Computed values

| Crystal | System | Theory | Remark | Result |
|---|---|---|---|---|
| S_O near the interface of monolayer MoS2 capped with amorphous HfO2 | d = 0.9 Å from interface 2 into a-HfO2, local coordination 3 × Hf | TASK | one site in one model; one charge is only metastable; includes a wider rearrangement of the stack; not converged with the cell's size; an unsure charge correction; the same calculation in HSE06 missed its lab check | E(+6/+4) − Ev, 1L-MoS2 1.90 eV |
| O interstitial near the amorphous Al2O3/monolayer MoS2 interface | 0.2 Å into the monolayer MoS2 from interface 1, bonded to 1 S at charge 0, bonded to 1 Al + 1 S at charge -2 | HSE06+D3(BJ) | one site in one model; one charge is only metastable; includes a wider rearrangement of the stack; the defect moves or rebonds away from this site; not converged with the cell's size; this method missed its lab check | E(0/-1) − Ev, 1L-MoS2 2.30 eV; (0/-1) transition level below the conduction band minimum of monolayer MoS2 -0.18 eV; Fermi level above the amorphous Al2O3 VBM at which charge states 0 and -1 have equal formation energy 2.84 eV; (0/-1) charge transition level below the CBM of amorphous Al2O3 2.60 eV; E(0/-2) − Ev, 1L-MoS2 2.27 eV; (0/-2) transition level below the conduction band minimum of monolayer MoS2 -0.15 eV |